Computed values

formula & symmetry & functional & remark & ScInN2–AlInN2 mixing energy (P2/m endmembers as reference) [meV/atom] \\
\hline
ScAl2In3N6 & P2/m & DFT-PBEsol & doubtful: the cell and its end members may not have kept one structure & 41.58 \\